Simulation summary

* NbCuO$_{3}$ (C2/m), (110) face, on: cation: r²SCAN cation-site CO adsorption energy -0.37 eV, cation-site H$_{2}$O adsorption energy -0.72 eV, adsorption energy difference (CO minus H$_{2}$O) at a metal or metalloid cation site 0.34 eV
* In$_{4}$HfRuB$_{6}$O$_{18}$ (P$\bar{1}$), (112) face, on: cation: r²SCAN cation-site CO adsorption energy -3.03 eV
* Cu2NiTi3O8 (P4332), (100) surface, on: cation, u: Ti 6: r²SCAN+U with 6 eV on Ti cation-site CO adsorption energy -0.91 eV
* Cu2WO4 (P2/c), (010) surface, on: cation: r²SCAN cation-site CO adsorption energy -1.56 eV, cation-site H$_{2}$O adsorption energy -1.18 eV, adsorption energy difference (CO minus H$_{2}$O) at a metal or metalloid cation site -0.38 eV
* FeCoSi$_{2}$O$_{6}$ (P2$_{1}$/c), (010) face, on: cation: r²SCAN+U cation-site CO adsorption energy -0.62 eV, cation-site H$_{2}$O adsorption energy -1.05 eV, adsorption energy difference (CO minus H$_{2}$O) at a metal or metalloid cation site 0.43 eV
* Pd$_{8}$Ba$_{8}$O$_{23}$ (P$\bar{1}$), (02$\bar{1}$) face, on: cation: r²SCAN cation-site CO adsorption energy -0.27 eV, cation-site H$_{2}$O adsorption energy -1.00 eV, adsorption energy difference (CO minus H$_{2}$O) at a metal or metalloid cation site 0.73 eV
* Ti2O3 (C2/c), (10-1) surface, on: cation: r²SCAN+U cation-site CO adsorption energy -0.81 eV, cation-site H$_{2}$O adsorption energy -1.09 eV, adsorption energy difference (CO minus H$_{2}$O) at a metal or metalloid cation site 0.28 eV
* BaY2CuO5 (Pnma), (011) surface, on: cation: r²SCAN cation-site CO adsorption energy -0.87 eV
* Mo$_{2}$IrScO$_{8}$ (C2/m), (20$\bar{1}$) face, on: cation: r²SCAN+U cation-site CO adsorption energy -2.67 eV, cation-site H$_{2}$O adsorption energy -1.39 eV, adsorption energy difference (CO minus H$_{2}$O) at a metal or metalloid cation site -1.27 eV
* W$_{3}$V$_{2}$O$_{12}$ (Pbcn), (100) face, on: cation: r²SCAN cation-site CO adsorption energy -0.82 eV, cation-site H$_{2}$O adsorption energy -1.07 eV, adsorption energy difference (CO minus H$_{2}$O) at a metal or metalloid cation site 0.25 eV
* MnCuO$_{3}$ (P$\bar{1}$), (001) face, on: cation: r²SCAN+U cation-site CO adsorption energy -0.59 eV
* CoCuO$_{2}$ delafossite, (01$\bar{1}$2) face, on: cation: r²SCAN cation-site CO adsorption energy -1.22 eV, cation-site H$_{2}$O adsorption energy -1.01 eV, adsorption energy difference (CO minus H$_{2}$O) at a metal or metalloid cation site -0.22 eV
* LiCuNiMn3O8 (P213), (100) surface, on: cation: r²SCAN+U cation-site CO adsorption energy -0.50 eV, cation-site H$_{2}$O adsorption energy -0.88 eV, adsorption energy difference (CO minus H$_{2}$O) at a metal or metalloid cation site 0.38 eV
* NiO (Fm-3m), (100) surface, on: cation: r²SCAN+U cation-site CO adsorption energy -0.50 eV, cation-site H$_{2}$O adsorption energy -0.61 eV, adsorption energy difference (CO minus H$_{2}$O) at a metal or metalloid cation site 0.11 eV
* Ti$_{9}$ScCuO$_{20}$ (C2/m), (001) face, on: cation: r²SCAN cation-site CO adsorption energy -0.37 eV, cation-site H$_{2}$O adsorption energy -0.87 eV, adsorption energy difference (CO minus H$_{2}$O) at a metal or metalloid cation site 0.50 eV
* OsCeSr$_{2}$O$_{6}$ (P2$_{1}$/c), (010) face, on: cation: r²SCAN cation-site CO adsorption energy -2.95 eV